r2SCAN+rVV10 run on SmMnSi in P4/nmm finished: spin polarisation of the current = -3 %, root-mean-square Fermi velocity = 2.29 10⁵ m/s, lowest plasma frequency of any direction = 1.65 eV, resistivity times mean free path = 26.7 10⁻¹⁶ Ω m², resistivity times mean free path, along the best axis = 22.8 10⁻¹⁶ Ω m², resistivity times mean free path, along the worst axis = 40.6 10⁻¹⁶ Ω m²
r²SCAN run on CoAl₃O₆ in #146 finished: density = 4.61 g/cm³, energy above competing phases = 24 meV/atom, cohesive energy = 6.03 eV/atom
Boltzmann equation in the hybrid HSE06, with Ag's mass set to 197 run on Ag₃SnP₇ in #11, temperature: 300, mass of: Ag, mass: 197.0 finished: mean lattice thermal conductivity at 300 K by the Boltzmann equation in HSE06, with one element's mass changed = 2.17 W/(m K), lattice thermal conductivity in its best direction at 300 K by the Boltzmann equation in HSE06, with one element's mass changed = 2.52 W/(m K), lattice thermal conductivity in its worst direction at 300 K by the Boltzmann equation in HSE06, with one element's mass changed = 1.95 W/(m K), ratio of the best direction's lattice thermal conductivity to the worst's at 300 K by the Boltzmann equation in HSE06, with one element's mass changed = 1.29, mean lattice thermal conductivity with one isotope of each element at 300 K by the Boltzmann equation in HSE06, with one element's mass changed = 2.18 W/(m K), mean width of the phonons, as a share of their frequency, at 300 K by the Boltzmann equation in HSE06, with one element's mass changed = 1.65 %
r²SCAN run on PdZn₂ in #35 finished: volume = 14.0 Å³/atom